{"compound": "gas-phase dissociative electron attachment e⁻ + PH2(NMe2) → PH(NMe2)⁻ + H", "method": "B2GP-PLYP-D3(BJ)//ωB97X-D3(BJ)", "remark": "not checked against measurements", "thermodynamic threshold (T = 0 K) [eV]": 2.40}
{"compound": "gas-phase ion-pair formation e⁻ + Me2C=CH2 → CH3C(CH)CH3⁺ (rearranged) + H⁻ + e⁻", "system": "parent molecule: isobutene", "method": "ωB97M-V//ωB97X-D3(BJ)", "remark": "not checked against measurements", "thermodynamic threshold (T = 0 K) [eV]": 10.96}
{"compound": "dissociative electron attachment to gas-phase C2F5I producing CF2I⁻ and CF3", "system": "parent molecule: pentafluoroiodoethane", "method": "B2GP-PLYP-D3(BJ)//ωB97X-D3(BJ)", "remark": "not checked against measurements", "thermodynamic threshold (T = 0 K) [eV]": 1.36}
{"compound": "electron-induced heterolytic cleavage ReO3Br → ReO3⁺ + Br⁻ in the gas phase", "method": "CCSD(T)//ωB97X-D3(BJ)", "remark": "not checked against measurements; some of this molecule's thresholds have a large triples correction", "thermodynamic threshold (T = 0 K) [eV]": 10.70}